Calculated properties

crystal; system; method; remark; result
decomposition Mo((CH3)3CN)2(N(CH3)2)2(a) → Mo(CH3C(CH2)(CH3)N)((CH3)3CN)(N(CH3)2)2(a) + H(a) on pre-covered Mo(321), 9.0 NH nm⁻²; in-plane cell area 1.67 nm²; harmonic transition-state theory on RPBE//rev-vdW-DF2; "the layer rearranges into a higher form than its reference, and a lower one may exist; it may split as it lands; the barrier may be far too high, as the path may not begin at the reactant's lowest pose; the search may have missed a lower arrangement of the layer; may be too fast, as any rise to the separated fragments isn't counted; the reactant is unbound in this method, so this means little"; "log10 of the forward rate constant in s⁻¹ (200 °C) 1.0; log10 of the forward rate constant in s⁻¹ (300 °C) 3.6; log10 of the forward rate constant in s⁻¹ (400 °C) 5.4"
oxygen vacancy with an added hydrogen atom near the interface of orthorhombic Hf0.5Zr0.5O2(100) deposited on amorphous SiO2; 3.0 Å beyond interface 1, inside orthorhombic Hf0.5Zr0.5O2; HSE06; "one site in one model; not checked against measurements"; "binding energy (positive if bound) relative to a free H atom (charge +1 before and after) 3.60 eV; binding energy (positive if bound) relative to a free H atom (charge 0 before and after) 2.78 eV"
zinc-blende InP; Cr on the In site, lowest-energy structure taken separately for each charge; r²SCAN; -; "relaxation volume (charge 0) -12.4 Å³; slope of the formation energy with tensile biaxial strain in the (001) plane (charge 0, minimum over orientations) 16 meV/%; slope of the formation energy with tensile biaxial strain in the (001) plane (charge 0, maximum over orientations) 64 meV/%; slope of the formation energy with tensile strain under uniaxial stress along [110] (charge 0, minimum over orientations) -20 meV/%; slope of the formation energy with tensile strain under uniaxial stress along [110] (charge 0, maximum over orientations) 36 meV/%"
Ga_Si near the a-SiO2/a-InGaZnO4 interface; a-SiO2 side, 1.8 Å from interface 2, site with 4 O nearest neighbors; TASK; "one site in one model; involves a charge at which the stack's own anions bond to each other; not converged with the cell's size; the same calculation in HSE06 missed its lab check"; effective correlation energy U (charge 0) 0.08 eV
germanium in place of an molybdenum atom in amorphous Mo2C; site-averaged; RPBE on r²SCAN geometries; "not checked against measurements; a learned potential made the glass; only 1 site gave a value; sites were chosen for an easy hop of the host's atom"; "barrier to hop into a neighbouring Mo vacancy 1.16 eV; activation energy of the vacancy hop relative to Mo's own (barrier difference less binding) 0.37 eV"
pristine Co(0001) slab; band of the umbrella of CH3 bonded to C (one mode per cell) at the reacting site after the step EtSH → SEt* + H* (EtSH dissociates at a bond to H), in-plane cell area of 0.8 nm²; PBEsol; "not checked against measurements; the product may have lower forms"; infrared intensity (per cell, field normal to the surface) 0.0 km/mol
interstitial O in amorphous Ga-Zn oxide (Ga:Zn = 2:1); mean over sites; r²SCAN; "a learned potential made the glass; not checked against measurements; it may sooner change its charge at most sites; a lower hop is often missed"; lowest single-hop barrier (charge 0, the O-O bond passes to another pair of O) 1.03 eV
the reaction SiClF3* → SiF3* + Cl* on Co/Si-terminated CoSi2(110); -; rev-vdW-DF2; -; "Si-Cl distance in the transition state (breaking bond) 2.21 Å; magnitude of the transition state's imaginary frequency (rigid slab) 65 cm-1; net Bader charge on the adsorbate in the transition state -0.32 e; zero-point correction to the forward barrier -0.03 eV"